Computed values

According to r2SCAN+rVV10, tetragonal BiOBr has a first-neighbor distance r(Bi–O) of 2.32 Å and a first-neighbor distance r(Bi–Br) of 3.18 Å.